DFT results

CCSD(T)//ωB97X-D3(BJ) predicts that the gas-phase DI channel e⁻ + IrOCl3 → 2e⁻ + IrCl3⁺ + O (remark: not checked against measurements; some of this molecule's thresholds have a large triples correction; a ground state's spin is unsure) has a thermochemical threshold at 0 K of 13.39 eV.

r²SCAN on rescaled PBEsol geometries gives an isolated [111] wire in vacuum, 0.84 nm in diameter, of CoAl (Pm-3m) (24-atom Al12Co12 repeat unit) (remark: not checked against measurements) an E − E_bulk per atom at 0 K of 0.900 eV per atom and an excess energy normalized by the nominal surface area at 0 K of 2.69 J m⁻².

harmonic transition-state theory on r²SCAN+rVV10//rev-vdW-DF2 gives the reaction Ru(dmbd)* → Ru* + dmbd* on Ru/Si-terminated CsCl-type RuSi(110) (dmbd: 2,3-dimethylbutadiene) (remark: the same calculation in rev-vdW-DF2 missed its lab check on barriers; the barrier may be too low, as DFT didn't follow the whole path; DFT didn't follow the whole path; the saddle is mainly another motion than the bond's breaking) a log₁₀ of the forward rate constant k_f (s⁻¹) at 200 °C of -7.2, a log₁₀ of the forward rate constant k_f (s⁻¹) at 300 °C of -3.6, a log₁₀ of the forward rate constant k_f (s⁻¹) at 400 °C of -1.1 and a log10 of the reverse reaction rate per site in s⁻¹ at unit coverages and 300 °C of 6.7.

LDA on r²SCAN+rVV10 geometries predicts that La_Hf–V_O complex at the 180° (010) domain wall in orthorhombic Pca2_1 Hf0.5Zr0.5O2 (with the tetragonal pattern reversed and the polar layers in register, which is locally Pbca, cations ordered in planes that alternate along c, charge +1, defect at (0, 0, 0) and (0.25, -0.25, 0.25) of the non-polar parent's cell, 3-fold O site, one defect per 53 Å² of wall) (remark: not checked against measurements; the defect's form is only metastable; uncorrected for its images' field, which can attract the wall) has a defect–domain-wall binding energy (positive = attractive) of 0.065 eV and an absolute energy difference between the two domains of 0.001 eV.

RPBE//r²SCAN+rVV10 gives the reaction HfCp2Me2 → C12H15Hf* + H* (by C-H scission; HfCp2Me2 = bis(cyclopentadienyl)dimethylhafnium) on bare Cu(111) (0.88 nm² cell) (remark: r2SCAN+rVV10 missed its lab check on barriers) a transition-state energy relative to the adsorbed state of 1.79 eV and a transition-state level, with the zero of energy at the separated reactants of 2.23 eV.

LAK on r²SCAN geometries gives an O atom (neighbours Ga at 1.93 Å (which has 4 O), In at 2.02 Å (5 O), In at 2.09 Å (5 O); 2.4 Å from the defect) at an O vacancy holding two H (charge 0; as two H on metals; the missing O was bonded to 2 In, 1 Ga and 1 Zn; nearest metals Ga at 2.2 Å, Zn at 2.2 Å, In at 2.2 Å, In at 2.3 Å and In at 3.6 Å) in amorphous InGaZnO_x (In/Ga/Zn molar ratio 10/1/1) (remark: such values missed their lab check; a learned potential made the glass) a ¹⁷O quadrupolar coupling constant C_Q of 5.78 MHz and an asymmetry parameter of the nuclear quadrupole interaction of 0.28.

r²SCAN+rVV10 gives H_i near the a-HfO2/1L-MoS2 interface (distance to interface 2 = 5.4 Å, in a-HfO2, CN(O) = 1 at q = +1, CN(Hf) = 3 at q = -1) (remark: one site in one model; one charge is only metastable; the same calculation in HSE06 missed its lab check) a trap energy above the valence band of 1L MoS2, +1/-1 transition of 2.64 eV.

HSE06 hybrid DFT gives O-site H (H_O) in a low-density amorphous InGaZnO4 model (5.24 g/cm³) (mean over 5 sites with 1 In + 1 Ga + 1 Zn around the site, Fermi level at the conduction band minimum, against ½O2 and ½H2) (remark: a learned potential made the glass; not checked against measurements; some of its traps are shallow in r2SCAN, and may ionise in a larger cell) a formation energy at charge -1 of 3.98 eV.

r²SCAN + spin-orbit coupling + Boltzmann transport predicts that Al8Mo3 (C2/m) (remark: the same calculation in r2SCAN missed its lab check; it has a gap in HSE06, so may be no metal) has an electron mean free path at 295 K, as ρλ over the phonon-limited resistivity, xx, along a of 21.7 nm, a λ_yy at 295 K from ρλ divided by the phonon-limited resistivity, along b of 18.0 nm, a λ_zz at 295 K from ρλ/ρ_ph of 24.8 nm, a current-weighted mean free path λ_xx at 295 K (along a) of 33.3 nm, a current-weighted electron mean free path at 295 K, yy, along b of 29.9 nm and an electron MFP weighted by current contribution, zz component, T = 295 K of 37.5 nm.

DFT (PBEsol) predicts that Mg2Au (Pnma) (DFT-r2SCAN optimised structure, b_0 < a_0 < c_0) has a ballistic conductance per unit area across the (111) plane of 0.718 ×10¹⁵ S/m².

r2SCAN meta-GGA gives Ru(0001) surface of hcp Ru with one chemisorbed Ti atom per cell (periodic surface cell of 101 Å²) (remark: not checked against measurements) a k∥-conserving fraction of electron reflection of 0.62 and an interband share of electron reflection of 0.32.

detailed balance with unit sticking on optB88-vdW//rev-vdW-DF2 predicts that BH2Br(ads) on Mo(110) (remark: the same calculation in rev-vdW-DF2 missed its lab check on binding energies; some starts fell apart, so it may be short-lived) has a log10 of the desorption rate constant in s⁻¹ at 200 °C of -12.4, a log10 of the desorption rate constant in s⁻¹ at 300 °C of -7.3 and a log10 of the desorption rate constant in s⁻¹ at 400 °C of -3.7.

RPBE//rev-vdW-DF2 gives TiF2 adsorbed on Si/Ti-terminated Ti5Si3(0001) (remark: the same calculation in rev-vdW-DF2 missed its lab check; its magnetic state may differ from rev-vdW-DF2's; the program warned about an electronic state) a formation energy, ΔE_form, using solid Ti, HF gas and H2 gas as references of -3.95 eV.

optB88-vdW//rev-vdW-DF2 gives Al(C2H5)I2 dissociation into AlI2 and C2H5 on the Al-terminated (110) surface of γ-TiAl (remark: the same calculation in rev-vdW-DF2 missed its lab check; the saddle has no imaginary mode on a rigid slab) an activation energy (E_a) relative to the adsorbed reactant state of 0.26 eV and an E_TS relative to the gas-phase reactant of -1.71 eV.

ωB97M-V//ωB97X-D3(BJ) predicts that the gas-phase dissociative electron attachment e⁻ + NiOBr → NiO + Br⁻ (remark: not checked against measurements) has a thermochemical threshold at 0 K of -0.30 eV.

r²SCAN+rVV10 gives InEt3 adsorbed on hydroxylated wurtzite ZnO(10-10), with 3.0 terminal OH, 3.0 bridging OH and 3.0 H2O per nm² (associative (non-dissociative) adsorption at 0.75 nm⁻²) an adsorbate charge state from Bader charge analysis (net charge, electron gain negative) of -0.06 e and a VL shift upon adsorption of 0.35 eV.